Computed values

[r²SCAN] orthorhombic intermetallic Pt5Pd4 (Immm): average volume per atom = 15 Å³/atom
[AM05] trigonal intermetallic NiAuIn2(11-20) (P-3m1), thickness t = 4.2 Å: workfunction = 4.0 eV
[PBEsol] 6H-Ba4Ta2O9 (P6_3/m), P_O defect (4-fold site), on 1 of 18 sublattice sites (remark: doubtful: differences from other cells or methods may come from unequal k-meshes, smearings or other settings): largest local magnetic moment (spin contribution) = 0.465 μB
[PBEsol] MnCuGa (P-6m2): ΔH_f = 0.0 eV atom⁻¹
[SCAN+rVV10] hexagonal Hf5Si3 (hafnium silicide) (P6_3/mcm), W_Si defect, on 1 of 12 sublattice sites: N(E) within ~0.4 eV of E_F = 0.544 states/eV per atom
[vdW-DF] hexagonal intermetallic ScAgSn(11-20) (P-6m2), thickness t = 9.3 Å: workfunction = 4.0 eV
[optB88-vdW] MgAg2SiTe4 (I-42m): electron effective mass = 0.08 m_e
[r²SCAN] tetragonal intermetallic Nb4Ir5 (I4/mmm): mass per unit volume = 15.53 g/cc, average nearest-neighbor distance = 2.698 Å, average distance from Nb to its 12 nearest neighbors = 2.868 Å
[PBEsol] SrCuAs (P63/mmc): N(E) within ~0.2 eV of E_F = 0.111 states/eV per atom
[PBEsol] orthorhombic In4BiP3 (indium bismuth phosphide) (Imma): enthalpy of mixing ΔH_mix from the P42/mnm end members InBi and InP = 53.40 meV per atom
[TM] Cs2K2HgSb2 (R-3m), (11-20) surface, 9.1 Å film: electron affinity χ = 2.3 eV
[HSE06] monoclinic RuPSe(010) (P2_1/c), thickness t = 8.9 Å (remark: doubtful: it includes the strain energy of another functional's geometry): γ_surf = 1.3 J m⁻²
[r²SCAN] hexagonal intermetallic La3Au2Ag3(10-10) (P-62m), thickness t = 6.4 Å: workfunction = 3.1 eV
[HSE06] tetragonal intermetallic Ti3MoGa2 (P4/mmm), Al_Ga defect, on 1 of 8 sublattice sites: N(E) within ~0.4 eV of E_F = 0.406 states/eV per atom
[HSE06] monoclinic ordered W0.5Mo0.5O3 (Pm): calculated direct band gap = 3.751 eV
[LDA] tetragonal intermetallic WIr2Al (P4/mmm): N(E) within ~0.4 eV of E_F = 0.296 states/eV per atom
[PBEsol] orthorhombic intermetallic Ta2Rh3(010) (Fdd2), thickness t = 13.1 Å: workfunction = 4.6 eV
[PBEsol] monoclinic CsRb3TeSSe4 (Cm): calculated bandgap = 0.8 eV
[HSE12s] monoclinic Y2Ta2C3 (yttrium tantalum carbide) (C2/m), (001) surface plane, thickness t = 16.3 Å: calculated bandgap = 0.0 eV
[r²SCAN] ScCo4Au (F-43m), neutral Sc-on-Au antisite, 24-atom cell: mean radial shift ⟨Δr⟩ of the defect's first neighbours (negative if inward) = 0.018 Å, largest host-atom relaxation distance = 0.106 Å
[mBEEF] rhombohedral KScSe2 (potassium scandium selenide) (R3m), (11-20) surface plane, thickness t = 13.8 Å: electron affinity χ = 2.7 eV
[rMS-RPBEl] SrCaPtAl (R3m), Au substituting for Pt, 14.3% Au: N(E) within ~0.4 eV of E_F = 0.768 states/eV per atom
[PBEsol] tetragonal intermetallic Ni2Al3 (I4/mmm): calculated bandgap = 0.0 eV
[r²SCAN] trigonal intermetallic Ta4W5(10-10) (P-3m1), thickness t = 7.8 Å: γ_surf = 3.5 J m⁻²
[PBEsol] monoclinic Ba2YB2O6Cl (P2_1/m), V_B⁰ defect (site 1 of 2), 48 atoms/cell: net spin magnetic moment per cell = 1 μB, largest local magnetic moment (spin contribution) = 0.272 μB
[MACE-MPA-0 (machine-learned potential)] CsNaCuP (P21/m), Se substituting for P, 1 in 8: ΔE_sub = -0.8 eV
[MS-B86bl] cubic intermetallic TiMnRuAl(110) (F-43m), thickness t = 8.4 Å (remark: doubtful: it includes the strain energy of another functional's geometry): γ_surf = 2.1 J m⁻²
[PET-MAD-S 1.6+D3(BJ) (machine-learned potential)] monoclinic ordered GaSe0.75S0.25 (Cm): ΔH_f = -0.7 eV atom⁻¹
[HSE06] monoclinic intermetallic Mg2Au9(001) (C2/m), thickness t = 6.2 Å: calculated bandgap = 0.0 eV
[BLYP] RbK2Bi (P-6m2): calculated electronic gap between occupied and empty levels = 0.051 eV
[PBEsol] Rb2NaZrOF5 (I4mm), (100) surface, 12.3 Å film: ionization energy = 6.3 eV
[HSE06] cubic Laves phase YbFe2 (Fd-3m): N(E) within ~0.4 eV of E_F = 0.737 states/eV per atom, spin polarization near the Fermi level = -68.57 %, largest local magnetic moment (spin contribution) = 2.964 μB